DFT results

Crystal	Symmetry	System	Theory	Result
tetragonal ZrW3Zn	P4/nmm, #129	-	DFT-r2SCAN	E_form -0.07 eV atom⁻¹
monoclinic NaTcO3	P2_1/m, #11	(11-1)-oriented surface	DFT-r2SCAN	surface energy γ 0.74 J/m^2
tetragonal Sr2BeSb2	I-42d, #122	-	DFT-HSE06	calculated E_gap 0.82 eV
rhombohedral Ti5V3B8C4	R-3m, #166	-	DFT-r2SCAN	ρ_calc 4.97 g cm⁻³; decomposition energy ΔE_d (compound minus competing phases) 36 meV per atom; atomisation energy per atom 6.77 eV atom⁻¹; DOS at the Fermi level 0.30 per eV per atom
orthorhombic Sr2Mn2O4Se	Pnma, #62	-	HSE06 (on a learned potential's structures, which DFT didn't relax again where its forces were small, with any size correction from that potential's own relaxations, and in HSE06's lattice)	HSE06 migration barrier of interstitial Cu along the lowest-energy path 0.66 eV
KIr4GaAl2Ge	P4/nmm	(001) surface	r2SCAN+rVV10	surface energy γ 0.18 J/m^2
monoclinic CeMoO4Cl	C2/m, #12	-	DFT-HSE06	calculated min. direct gap 2.71 eV
monoclinic Ba2Y2Si2O9	P2_1/c, #14	-	r2SCAN0	calculated min. direct gap 7.31 eV; ρ_calc 4.76 g cm⁻³
Mg11CdZn12O24	Pm	-	r2SCAN+rVV10	magnetization M 0.00 μB/atom
Mg2PdO4	P1	-	DFT-HSE06	calculated min. direct gap 2.32 eV; calculated E_g^SOC 2.11 eV
CsBa2AgHg2Te2Se2F2	Cm	-	r2SCAN+rVV10	E_form -1.74 eV atom⁻¹
hexagonal YZr3N4	P6_3mc, #186	(10-13)-oriented surface	DFT-r2SCAN	surface energy γ 2.00 J/m^2